Simulation summary

At the DFT (r2SCAN) level, V_O–2F complex near the interface of a-HfO2 on a-In3GaZn2O8 (0.5 Å into the amorphous In3GaZn2O8 from interface 1) (remark: one site in one model; a lower structure may be missing; not checked against measurements) shows a BE (positive if bound) vs. 2 separate interstitial F 5.4 Å into a-In3GaZn2O8, EF set at the a-In3GaZn2O8 VBM of 3.13 eV and a BE (positive if bound) vs. 2 separate interstitial F 5.4 Å into a-In3GaZn2O8, EF at the a-In3GaZn2O8 gap centre of 4.74 eV.